DFT results

Task: estimate the r2SCAN result for CaBeGe (space group P-6m2).
Answer: frequency shift per unit pressure of the highest Gamma-point phonon 10.26 cm⁻¹ per GPa, mode Grüneisen parameter of the highest-frequency zone-center phonon 1.43, pressure coefficient of the highest-frequency Raman mode 10.26 cm⁻¹ per GPa, smallest zone-centre mode Grüneisen parameter γi (ω > 50 cm⁻¹) 0.81, bulk modulus K under hydrostatic loading 62 GPa and highest Γ-point phonon frequency without LO–TO splitting 443 1/cm

Task: estimate the PBEsol result for Cu2BeSiSe4 (space group I-4).
Answer: frequency shift per unit pressure of the highest Gamma-point phonon 10.54 cm⁻¹ per GPa, mode Grüneisen parameter of the highest-frequency zone-center phonon 1.71, pressure coefficient of the highest-frequency Raman mode 10.54 cm⁻¹ per GPa, smallest zone-centre mode Grüneisen parameter γi (ω > 50 cm⁻¹) -1.38, bulk modulus K under hydrostatic loading 79 GPa and highest Γ-point phonon frequency without LO–TO splitting 485 1/cm